First-principles data

Crystal; Case; Functional; Remark; Isotropic ¹¹⁹Sn hyperfine coupling a [MHz]; Axial ¹¹⁹Sn hyperfine coupling b (A∥ = a + 2b) [MHz]
cassiterite (O2Sn); substitutional gold impurity at the tin site, charge -1, spin 1, about D2h symmetry, nucleus: Sn with 6 O at 2.02 to 2.08 Å, 3.73 Å from the atom with the most spin, mean of 4 alike; r²SCAN on HSE06 geometries; "the ground state is unsure; the isotropic part lacks core polarization"; -87.9; -3.35